When a Ga atom (bonded to 4 O; 3.57 Å from the defect) at an O vacancy holding one H (charge -1; as H on metal; the missing O was bonded to 2 In, 1 Ga and 1 Zn; nearest metals Ga at 1.7 Å, Zn at 2.6 Å, In at 2.6 Å, In at 3.0 Å and Zn at 3.4 Å) in a-InGaZnO4 at a low density of 4.75 g/cm³ is calculated with LAK on r²SCAN geometries (remark: such values missed their lab check; a learned potential made the glass; it may ionize in a larger cell; metals trap two of the electrons, and in HSE06 such forms are almost never as stable as charge +1; includes a lasting rearrangement of the glass), the ⁷¹Ga quadrupole coupling C_Q (eQV_zz/h) is 19.1 MHz.

We ran HSE06 on r²SCAN geometries on a Ga atom (bonded to 4 O; 3.04 Å from the defect) at an O vacancy holding one H (charge +1; as H on metal; the missing O was bonded to 3 Ga; nearest metals Ga at 1.8 Å, Ga at 2.0 Å, Ga at 2.9 Å, Ga at 3.0 Å and Ga at 3.4 Å) in Ga2O3 in the amorphous phase (remark: such values missed their lab check; a learned potential made the glass) and found that its ⁷¹Ga quadrupole coupling C_Q (eQV_zz/h) is -20.6 MHz.